Calculated properties

## Cs2PbSe2O8 (space group R-3m), in the unit cell of Rb2PbSe2O8
mBJ results
theoretical smallest direct gap: 5.794 eV

## Hf3TiSe8 (space group C2/m)
HSE06 hybrid DFT results
theoretical smallest direct gap: 0.348 eV

## K2LiAs (space group R3m)
HSE06 hybrid DFT results
theoretical smallest direct gap: 0.802 eV

## MgZn4S4Se (space group R3m), in the unit cell of CdZn4S4Se
HSE06 hybrid DFT results
theoretical smallest direct gap: 2.807 eV